First-principles data

crystal  space group  case  theory  remark  result
BeMg3S2Se2  #160  (10-10)-plane biaxial strain: -2.25%, cell clamped out of plane  DFT (r2SCAN)  -  computed band gap 3.23 eV
InAl5As5Sb  Cm  +0.8% uniaxial strain along [010]  DFT (PBEsol)  -  V/N 24.8 Å3/atom
Sr2AuCuP2  #187  -  DFT (r2SCAN)  -  V/N 22.0 Å3/atom
NaZnCoH6  P312  -  DFT (r2SCAN)  -  conduction-band effective mass 0.90 m_0
MgPb3Sn2Se6  #156  -  DFT (r2SCAN)  doubtful: the gap is so narrow that the bands may be inverted  conduction-band effective mass 0.23 m_0
PtNi4In  #187  -  DFT (PBEsol)  -  volumetric mass density 11.75 g/cm3; average nearest-neighbor distance 2.424 Å; length of lattice vector a 4.196 Å; c 5.048 Å; Pt-site bond length averaged over the 11 nearest neighbours 2.598 Å
MgHg4S5  P3m1  P3m1 order with 10% unlike pairs  optB88-vdW  doubtful: it includes the strain energy of another functional's geometry  enthalpy of formation -0.62 eV per atom
MgAlInHfO6  #146  -  MVS  -  conduction-band effective mass 0.41 m_0
UIr2Ge2  #139  biaxially strained by +2% in the (001) plane  CHGNet 0.3.0 (machine-learned potential)  not the ground state  lowest zone-centre optic mode frequency (negative when imaginary) -35.74 cm-1
Al2TaC2  #15  -  DFT (r2SCAN)  -  enthalpy of formation -0.04 eV per atom
Ag4Sn3Se8  R-3m  -2.4% biaxial strain in the (11-20) plane, other dimensions held  DFT (r2SCAN)  -  DOS within ~0.4 eV of E_F 0.243 states/eV per atom; E_strain 12.97 meV atom⁻¹; half-trace of the in-plane stress tensor (compression negative) -3.649 GPa
CH3PbNO  Pnma  -  HSE06+D3(BJ)  -  conduction-band effective mass 0.87 m_0